With HSE06 with spin-orbit coupling, we obtain for tin(II) telluride in P6₃mc, #186 an offset of the lowest direct bandgap above the fundamental bandgap (HSE06 hybrid functional with spin–orbit interaction) of 0.15 eV and a HSE06 band gap reduction due to spin-orbit coupling of 0.31 eV.
With r²SCAN+rVV10, we obtain for IrGe₂ in Fm3̄m, #225 a shear modulus μ of 24 GPa and a modulus of elasticity of 69 GPa.
Calculations on Al₂MgKP₃ in P6₃mc, #186 with HSE06 yield a calculated VBM–CBM gap of 2.35 eV.
Calculations on ZrFe4Zn in F-43m with r²SCAN yield a ρ_calc of 7.64 g cm⁻³, an E_compound − E_competing phases of 93 meV per atom, a cohesive energy of 4.36 eV per atom and a DOS at E_F of 1.25 per eV per atom.
Calculations on Hf₂CPo in P6₃/mmc, #194 with r²SCAN yield a ρ_calc of 13.03 g cm⁻³, an E_compound − E_competing phases of 136 meV per atom, a cohesive energy of 6.32 eV per atom and a DOS at E_F of 0.22 per eV per atom.
Calculations on Cu₂BaO₄ in Fmmm, #69 (temperature: 300) with r²SCAN+U yield a κ_ph ∥ c (300 K, BTE, r2SCAN with Hubbard U) of 6.22 W/(m K).
Calculations on AuBa₂P in Fm3̄m, #225 (temperature: 600, carriers: holes, doping: 19) with r²SCAN yield an AMSET p-type PF_best/PF_worst at 600 K and the optimal doping for the best axis of 1.0, a peak p-type ZT at 600 K with an assumed lattice thermal conductivity of 1.36, a deformation potential constant for holes of 1.2 eV and a high-frequency dielectric constant used as input to AMSET of 14.9.
With r²SCAN+rVV10, we obtain for Be₃MgTe₄ in Pmn2₁, #31 a heat of formation of -0.56 eV per atom.
Calculations on AlNi₂Si₃ in R3m, #160 with r²SCAN yield a heat of formation of -0.47 eV per atom.
With r²SCAN, we obtain for Co9Al7 in Pm-3m a largest atom-resolved magnetic moment of 2.25 Bohr magnetons, a J_s of 0.00 T, an abs((N_↑ − N_↓)/(N_↑ + N_↓)) at E_F of 0.00 % and a magnetic energy difference ΔE = E_other − E_FM (lowest-energy other order) of -6 meV per magnetic atom.
With r²SCAN, we obtain for K₂Ge₂TaNbO₁₀ in Pna2₁, #33 a ρ_calc of 4.39 g cm⁻³, an E_compound − E_competing phases of 1 meV per atom and a cohesive energy of 5.73 eV per atom.
Calculations on GaBe₂Ta₃C in F4̄3m, #216 with r²SCAN yield a shear modulus μ of 149 GPa and a modulus of elasticity of 358 GPa.
Calculations on Be₆SiO₈ in Pmn2₁, #31 with r²SCAN yield a bulk modulus K of 183 GPa.
With HSE06, we obtain for LiDy2VO6 in Pm (remark: 4f levels left out) a calculated VBM–CBM gap of 2.42 eV.
With r²SCAN, we obtain for Fe₃MnCs₂As₄ in C222, #21 (remark: the magnetic order is undecided) a largest atom-resolved magnetic moment of 3.82 Bohr magnetons, a J_s of 0.05 T, an abs((N_↑ − N_↓)/(N_↑ + N_↓)) at E_F of 97 % and a magnetic energy difference ΔE = E_other − E_FM (lowest-energy other order) of -370.3 meV per magnetic atom.
With HSE06+D3, we obtain for BiSbS₃ in Pnma, #62 a volume of 23.3 A^3/atom.